Formula & Symmetry & Case & Theory & Result \\
\hline
intermetallic TaMo6 & I4/mmm & - & hybrid DFT (HSE06) & E_f -0.1 eV per atom \\
WSn3S4Te4 & P-6m2 & on the lattice of WMo3S4Te4 & r²SCAN+rVV10 & electronic density of states near the Fermi level (within about 0.4 eV) 0.408 states/eV per atom \\
intermetallic Nb5MoSn2 & P-4m2 & -2% biaxial strain in the (001) plane & WC & electronic density of states near the Fermi level (within about 0.2 eV) 0.960 states/eV per atom \\
Rb3SbSeTe3 & R3m & - & DD-PBE0 & calculated min. direct gap 1.822 eV \\